{"compound": "a-InGaZnO4 (low density, 5.53 g/cc)", "system": "Ga atom (bonded to 4 O; 3.35 Å from the defect) at interstitial H (charge -1; as H on metal; nearest metals Zn at 1.7 Å, In at 1.9 Å, Zn at 3.0 Å, Ga at 3.3 Å and Ga at 3.5 Å)", "method": "r2SCAN meta-GGA", "remark": "such values missed their lab check; a learned potential made the glass; usually not the lowest form at this charge", "gallium-71 quadrupolar coupling C_Q [MHz]": -21.9, "η (EFG)": 0.80}